2H-molybdenum disulphide, (O_S + Va_Mo) complex, 2H polytype, at the measured lattice, charge -2, C1 symmetry, local vibrational mode: the only one found about its light atoms by DFT (r2SCAN) (remark: the structure may be metastable in r2SCAN) => fraction of the mode's kinetic energy localized on the defect's O atom 0.86, kinetic energy distribution (KED) fraction for one molybdenum atom 1.91 Å from the defect's oxygen 0.08, kinetic energy distribution (KED) fraction for one molybdenum atom 2.01 Å from the defect's oxygen 0.03, polar angle θ of the displacement relative to c (defect O) 40 deg
amorphous ternary oxide containing indium and gallium in a mole ratio of 1 to 1, O atom (bonded to 3 In and 1 Ga at 2.00 to 2.19 Å), quenched sample no. 5, free of defects by HSE06 on r2SCAN geometries (remark: such values missed their lab check; a learned potential made the glass) => ¹⁷O QCC (C_Q) 2.20 MHz
hydroxylated wurtzite ZnO(10-10), with 3.0 terminal OH, 3.0 bridging OH and 3.0 H2O per nm², N atom (in C6H18HfN3; bonded to 2 C and Hf; one of 3 alike) of the adsorbed product of the step O-H* + Hf(NMe2)4 → O-Hf(NMe2)3* + HNMe2, coverage 0.75 per nm² by PBEsol ΔSCF on r2SCAN+rVV10 geometries (remark: not checked against measurements; the product may have lower forms) => N 1s BE shift from N attached to 2 C and one Hf in TDMAHf vapor -1.07 eV
otherwise H-passivated (110) surface of Si, band of the symmetric B-H stretch of BH2 bonded to Ge (one mode per cell) at the reacting site after the step BH3(g) → BH2* + H* (at two bonded surface atoms (bare Ge and bare Ge)), cell covering 1.3 square nanometres by rev-vdW-DF2 (remark: the product may have lower forms) => mean bond distance of the stretching bonds 1.199 Å